Calculated properties

a free-standing (100) film of 6 cation layers cut from polar orthorhombic (Pca21) Hf0.5Zr0.5O2, polar axis c, Hf and Zr in alternate planes, 2×1 cell, bare
functional: r2SCAN+rVV10
remark: not checked against measurements
average Bader charge on the cations of cation plane 1, counting from the surface with positive polarization charge: 2.59 e
average Bader charge on the cations of cation plane 2, counting from the surface with positive polarization charge: 2.66 e
average Bader charge on the cations of cation plane 3, counting from the surface with positive polarization charge: 2.67 e
average Bader charge on the cations of cation plane 4, counting from the surface with positive polarization charge: 2.67 e
average Bader charge on the cations of cation plane 5, counting from the surface with positive polarization charge: 2.66 e
average Bader charge on the cations of cation plane 6, counting from the surface with positive polarization charge: 2.58 e

gas-phase reaction ZnCl(OEt) → ZnHCl + MeCHO
functional: transition-state theory on r2SCAN-D4//PBE0-D3(BJ)
remark: not checked against measurements
lg(k∞/s⁻¹) at T = 200 °C: -1.7
lg(k∞/s⁻¹) at T = 300 °C: 0.9
lg(k∞/s⁻¹) at T = 400 °C: 2.7

In-Ga-O in the amorphous phase (In:Ga at. ratio 3:1), O atom (bonded to 2 In and 1 Ga at 1.86 to 2.14 Å), quenched, defect-free, sample ID 2
functional: DFT-r2SCAN
remark: such values missed their lab check; a learned potential made the glass
¹⁷O quadrupolar coupling constant C_Q: 4.57 MHz
asymmetry parameter η of the electric field gradient tensor: 0.26

gallium nitride GaN, F(N)–H(i) complex, charge +1, C1 symmetry, local vibrational mode: the 3rd highest of 4
functional: DFT-r2SCAN
mode frequency (harmonic): 827 cm⁻¹
vibrational wavenumber in the harmonic approximation using a cell with 72 sites and a single k point: 832 cm⁻¹

amorphous multicomponent oxide with In, Ga and Zn cations in a mole ratio of 3:1:1, O atom (bonded to 3 In and 1 Ga; 3.85 Å from the defect) at an O vacancy holding two H (charge 0; as two H on metals; the missing O was bonded to 2 In and 2 Zn; nearest metals Zn at 1.9 Å, In at 2.2 Å, Zn at 2.5 Å, In at 2.5 Å and Zn at 3.0 Å)
functional: HSE06 on r2SCAN geometries
remark: such values missed their lab check; a learned potential made the glass
¹⁷O quadrupolar coupling constant C_Q: 3.51 MHz

Σ5 (210)[001] symmetrical tilt grain boundary of CsCl-type NiAl with interstitial hydrogen, 2.73 solute atoms/nm²
functional: PBEsol + Landauer transport
remark: the same calculation in r2SCAN missed its lab check on pure metals' clean boundaries; may not be converged
additional specific resistance due to the solute: 0.042 fΩ m²
AR: 0.825 fΩ m²
electron reflection coefficient R (mean): 45.7 %
specific Landauer conductance (per unit area): 0.5547 ×10¹⁵ S/m²

B_Si at the Σ3 (112)[1-10] STGB in fluorite-structured CoSi2, 1.04 nm² per solute atom
functional: RPBE
remark: not checked against measurements; the fracture surfaces are metastable
Rice-Wang strengthening energy per solute atom (positive = strengthening, negative = embrittling), solute in its most stable site on either fracture surface: -0.34 eV

free-standing β-Ga2O3 (100) slab (C2/m phase) with 6 cation layers, indexed on a 12.2 × 3.0 × 5.8 Å cell, 2×1 cell, with 1 × (O replaced by 2 Cl) on each face per 35 Å² cell
functional: PBEsol on r2SCAN+rVV10 geometries
remark: not checked against measurements
E_surf (mean of both faces, relative to the crystal and free HCl and H2O at 0 K): 0.39 J/m2
energy relative to the bulk β (C2/m) phase and free HCl and H2O at 0 K: 70.8 meV per cation
substitution energy per O replaced with 2 Cl, relative to the clean slab, with HCl as reactant and H2O as by-product (negative if exothermic): -0.452 eV
absolute vacuum-level difference between the two surfaces: 0.00 eV